Simulation summary

formula  case  theory  remark  result
Cl loss from adsorbed AlCl₃ to give AlCl₂* and Cl* on the Al/Rh termination of RhAl(110) after preadsorption of 11.9 F atoms nm⁻²  1.01 nm² surface supercell  optB88-vdW//rev-vdW-DF2  the same calculation in rev-vdW-DF2 missed its lab check on clean surfaces' barriers; the surface itself rearranges; the layer rearranges into a lower form than its reference; an adsorbed state may be short-lived; it may split as it lands; counts from the reactant's rearranged layer; may include a further rebuilding of the surface  transition-state energy relative to the adsorbed reactant 0.05 eV
reaction Pt(CO)* → Pt* + CO* on Si-terminated PtSi(011) (axes b < a < c) precovered with 12.7 Pt per nm²  1.58 nm² surface supercell  RPBE//rev-vdW-DF2  the surface itself rearranges; the layer rearranges into a lower form than its reference; the layer has a lower arrangement that the search missed; the barrier may be too high, as the path starts above the reactants' lowest state; counts from the reactant's rearranged layer; the top may be too high, as its layer is in a higher form than the reactant's; the layer is metastable  transition-state energy relative to the adsorbed reactant 0.80 eV
*CH₃CH₂CH₂CH₂ → *CH₃CH₂CH₂CH + *H on Ni₂Al₃(10-11) (Al-terminated)  -  RPBE//rev-vdW-DF2  -  transition-state energy relative to the adsorbed reactant 1.35 eV
the reaction CH3CH2OH* → CH3CH2O* + H* on Ru(0001) precovered with 11.8 F per nm²  1.02 nm² cell  optB88-vdW//rev-vdW-DF2  the same calculation in rev-vdW-DF2 missed its lab check on clean surfaces' barriers  transition-state energy relative to the adsorbed reactant 2.10 eV; activation barrier for the back reaction starting from separately adsorbed products 1.01 eV; E_TS relative to the gas-phase reactant 0.45 eV; TS energy shift, covered minus clean surface, gas-referenced 0.56 eV